Computed values

## cesium fluorosilicate (Fm-3m, cubic), (1 1 0)-oriented surface, film 6.3 angstroms in thickness
DFT-r2SCAN results
electron affinity: 0.71 eV

## orthorhombic silicon disulfide, neutral S antisite on the Si site, supercell of 36 atoms
HSE06@PBE results
calculated widest gap near the Fermi level: 2.985 eV
calculated gap between filled and empty levels: 2.985 eV

## B-tantala (C2/c, monoclinic), neutral vacancy on the Ta sublattice, Ta-rich limit, 28-atom supercell
DFT-r2SCAN results
defect formation energy: 14.49 eV

## Sn<sub>2</sub>GeSi<sub>3</sub>N<sub>8</sub> (Pm, monoclinic)
MACE-MPA-0 (machine-learned potential) results
volume: 12.7 Å³ per atom

## MgHg<sub>4</sub>S<sub>5</sub> (R3m, rhombohedral)
PET-OMAD-S (machine-learned potential) results
lowest optical phonon at the zone centre (negative if imaginary): 18.34 cm⁻¹

## silicon-I, (1 1 0)-oriented surface, 9.7 Å slab, dangling bonds saturated with H
DFT-PBE results
electron affinity: 3.65 eV

## Pb<sub>2</sub>SSe (R-3m, rhombohedral), (11-20)-oriented surface, film 4.2 angstroms in thickness
DFT (LDA) results
remark: doubtful: it includes the strain energy of another functional's geometry
surface energy: 0.35 J/m²

## K<sub>4</sub>SnTe<sub>4</sub> (P-43m, cubic), substitutional As impurity at the Te site, doped with 25% arsenic
PBEsol+D3 results
calculated widest gap near the Fermi level: 0.488 eV
calculated gap between filled and empty levels: 0.000 eV

## MgCdF<sub>4</sub> (Cmmm, orthorhombic), substitutional O impurity at the F site (4-fold site), 25% O doping, +1.5% biaxial strain in the (010) plane ({110} in the parent tetragonal cell)
DFT-PBEsol results
lattice constant a: 6.963 Å
lattice constant b: 7.060 Å
lattice constant c: 3.290 Å
mean distance from the doped site to its 4 nearest neighbours: 2.241 Å
change in volume per atom: 0.379 %

## SnGe<sub>2</sub>N<sub>4</sub> (P2<sub>1</sub>/m, monoclinic)
PET-MAD-S 1.6+D3(BJ) (machine-learned potential) results
shear modulus (Hill average): 56.77 GPa
Young's modulus (Hill average): 152.7 GPa
highest zone-centre vibration of the computed cell: 901.2 cm⁻¹
energy of mixing from Ge3N4 and Sn3N4 in the P63/m structure: 36.46 meV/atom
Poisson's ratio (Hill average): 0.345
Vickers hardness (empirical estimate): 8.573 GPa

## Cs<sub>3</sub>KP<sub>2</sub>O<sub>6</sub>F<sub>2</sub> (Pmn2<sub>1</sub>, orthorhombic)
SevenNet-0 (machine-learned potential) results
bulk modulus: 21 GPa

## NaLi<sub>3</sub>I<sub>4</sub> (Pm-3m, cubic)
LDA (VWN) results
mean electron mass: 0.28 electron masses